Simulation summary

Crystal	System	Functional	Remark	Result
amorphous Si3N4, surface groups: 4.3 NH2/nm² + 4.3 NH/nm²	(ethylcyclopentadienyl)(pyrrolyl)ruthenium adsorbed, lateral cell area: 1.16 nm²	transition-state theory on ωB97M-V//r2SCAN+rVV10	not checked against measurements; one patch of a glass that a learned potential made; the slab has a lower form	Arrhenius Ea for molecular desorption at 250 °C 0.94 eV; log10(k_des/s⁻¹) for molecular desorption at 150 °C 6.7; log10(k_des/s⁻¹) for molecular desorption at 250 °C 8.9; log10(k_des/s⁻¹) for molecular desorption at 350 °C 10.3; log10(k_des/s⁻¹) for molecular desorption at 450 °C 11.3
clean (110) surface of molybdenum	Mo(CO)6 adsorbed, lateral cell area: 1.12 nm²	transition-state theory on r2SCAN+rVV10	the adsorbed molecule has a nearly broken bond	Arrhenius Ea for molecular desorption at 250 °C 5.39 eV; log10(ν_des / s⁻¹) for desorption of the intact molecule at 250 °C 20.0; log10(k_des/s⁻¹) for molecular desorption at 150 °C -44.3; log10(k_des/s⁻¹) for molecular desorption at 250 °C -32.0; log10(k_des/s⁻¹) for molecular desorption at 350 °C -23.7; log10(k_des/s⁻¹) for molecular desorption at 450 °C -17.7
bare W(110)	MoCl5 adsorbed on a full inhibitor layer of C6H6 (bound by C6H6 → C6H5* + ½ H2; 2.7 per nm²), 1.48 nm² cell	transition-state theory on optB88-vdW//r2SCAN+rVV10	not checked against measurements; each molecule is taken to wait as the bound ion; it binds more strongly between the inhibitors; the adsorbed precursor is ionized, so this holds only at about one per cell; with estimated vibrations	Arrhenius Ea for molecular desorption at 400 °C 1.55 eV; log10(k_des/s⁻¹) for molecular desorption at 250 °C 1.9; log10(k_des/s⁻¹) for molecular desorption at 400 °C 5.3; log10(k_des/s⁻¹) for molecular desorption at 550 °C 7.3
amorphous SiO2 with 4.1 OH/nm²	MoO2Cl2 adsorbed on a full inhibitor layer of butyltrihydroxysilane (bound by Si(nBu)(OH)3 + H* → SiC4H11O2* + H2O; 2.8 per nm²), less one molecule per cell,, lateral cell area: 1.45 nm²	transition-state theory on r2SCAN+rVV10	not checked against measurements; one patch of a glass that a learned potential made; the slab has a lower form; with estimated vibrations	Arrhenius Ea for molecular desorption at 400 °C 1.07 eV; log10(ν_des / s⁻¹) for desorption of the intact molecule at 400 °C 18.5; log10(k_des/s⁻¹) for molecular desorption at 250 °C 8.2; log10(k_des/s⁻¹) for molecular desorption at 400 °C 10.5; log10(k_des/s⁻¹) for molecular desorption at 550 °C 11.9
bare TiN(100) surface	tricarbonyl(trimethylenemethane)ruthenium adsorbed on a full inhibitor layer of bis(dimethylamino)dimethylsilane (bound by SiMe2(NMe2)2 → SiC4H12N* + C2H6N*; 1.1 per nm²), lateral cell area: 1.78 nm²	transition-state theory on rev-vdW-DF2//r2SCAN+rVV10	not checked against measurements; its electronic state is in doubt; with estimated vibrations	Arrhenius Ea for molecular desorption at 250 °C 0.57 eV; log10(k_des/s⁻¹) for molecular desorption at 150 °C 10.7; log10(k_des/s⁻¹) for molecular desorption at 250 °C 12.0; log10(k_des/s⁻¹) for molecular desorption at 350 °C 12.9
amorphous HfO2 with 6.7 OH per nm²	CF3C2H4SH adsorbed, 1.19 nm² cell	transition-state theory on optB88-vdW//r2SCAN+rVV10	not checked against measurements; one patch of a glass that a learned potential made	Arrhenius Ea for molecular desorption at 250 °C 1.07 eV; log10(k_des/s⁻¹) for molecular desorption at 150 °C 6.0; log10(k_des/s⁻¹) for molecular desorption at 250 °C 8.4; log10(k_des/s⁻¹) for molecular desorption at 350 °C 10.0; log10(k_des/s⁻¹) for molecular desorption at 450 °C 11.2
amorphous Al2O3 with 7.2 OH per nm²	MoO2Cl2 adsorbed on a full inhibitor layer of tris(dimethylamino)(methyl)silane (bound by SiMe(NMe2)3 + H* → SiC5H15N2* + C2H7N; 1.8 per nm²), 1.11 nm² cell	transition-state theory on HSE06-D3(BJ)//r2SCAN+rVV10	not checked against measurements; one patch of a glass that a learned potential made; the slab has a lower form; with estimated vibrations	Arrhenius Ea for molecular desorption at 400 °C 1.22 eV; log10(k_des/s⁻¹) for molecular desorption at 250 °C 6.2; log10(k_des/s⁻¹) for molecular desorption at 400 °C 8.9; log10(k_des/s⁻¹) for molecular desorption at 550 °C 10.5
clean (111) surface of copper	WCl5 adsorbed, lateral cell area: 0.88 nm²	transition-state theory on optB88-vdW//r2SCAN+rVV10	not checked against measurements	Arrhenius Ea for molecular desorption at 250 °C 1.83 eV; log10(k_des/s⁻¹) for molecular desorption at 150 °C -4.2; log10(k_des/s⁻¹) for molecular desorption at 250 °C 0.0; log10(k_des/s⁻¹) for molecular desorption at 350 °C 2.8; log10(k_des/s⁻¹) for molecular desorption at 450 °C 4.8
clean (0001) surface of ruthenium	bis(ethylcyclopentadienyl)ruthenium adsorbed, lateral cell area: 1.01 nm²	transition-state theory on rev-vdW-DF2//r2SCAN+rVV10	this method missed its lab check on desorption; crowded by its periodic images; the adsorbed molecule has a nearly broken bond	Arrhenius Ea for molecular desorption at 250 °C 2.31 eV; log10(k_des/s⁻¹) for molecular desorption at 150 °C -9.2; log10(k_des/s⁻¹) for molecular desorption at 250 °C -3.9; log10(k_des/s⁻¹) for molecular desorption at 350 °C -0.3; log10(k_des/s⁻¹) for molecular desorption at 450 °C 2.2